Simulation summary

At the rev-vdW-DF2 level, B3 MgTe (on the lattice of MnTe) (remark: without LO-TO splitting) shows an ω_max(Γ) of 264 1/cm. Experimentally, unstrained MgTe (phase not stated) has a zone-centre TO phonon of 235 cm⁻¹ (300 K, Raman spectroscopy).